First-principles data

r2SCAN+rVV10 gives orthorhombic La7BaAs6SeS [Pmmm] a surface energy of the lowest termination of the easiest face of 0.44 J/m² and a work function of the lowest termination of the easiest face of 1.35 eV.

r2SCAN+rVV10 predicts that Cu3B2O6 [P-1] has a surface energy of the lowest termination of the easiest face of 0.33 J/m².

r2SCAN predicts that tetragonal Ac6AsS5 [P4/mmm] has a surface energy of the lowest termination of the easiest face of 0.60 J/m² and a work function of the lowest termination of the easiest face of 1.60 eV.

r2SCAN+rVV10 gives SrCa4Ni5B5N5 [P4/n] a surface energy of the lowest termination of the easiest face of 0.87 J/m² and a work function of the lowest termination of the easiest face of 1.72 eV.

r2SCAN predicts that hexagonal Hf2LaN3 [P63mc] has a surface energy of the lowest termination of the easiest face of 1.50 J/m² and a work function of the lowest termination of the easiest face of 2.72 eV.

r2SCAN gives orthorhombic Ca5Si4B30 [Amm2] a surface energy of the lowest termination of the easiest face of 1.61 J/m² and a share of Si in the easiest face as seen from above of 18 %.

r2SCAN gives hexagonal FeMn5Ge3 [P63/mcm] a surface energy of the lowest termination of the easiest face of 1.07 J/m² and a work function of the lowest termination of the easiest face of 4.39 eV.

r2SCAN gives tetragonal Al2La9BaN8 [P4mm] a surface energy of the lowest termination of the easiest face of 0.59 J/m² and a work function of the lowest termination of the easiest face of 2.09 eV.

r2SCAN gives CaScS2 [R-3m] a surface energy of the lowest termination of the easiest face of 0.60 J/m² and a work function of the lowest termination of the easiest face of 2.27 eV.

r2SCAN predicts that orthorhombic GaZr3O [Cmcm] has a surface energy of the lowest termination of the easiest face of 1.57 J/m² and a work function of the lowest termination of the easiest face of 3.76 eV.

r2SCAN+rVV10 predicts that BaHf6N8 [P2/m] has a surface energy of the lowest termination of the easiest face of 0.68 J/m² and a work function of the lowest termination of the easiest face of 2.15 eV.

r2SCAN gives monoclinic Sc5GeSe5 [C2/m] a surface energy of the lowest termination of the easiest face of 0.54 J/m² and a work function of the lowest termination of the easiest face of 3.82 eV.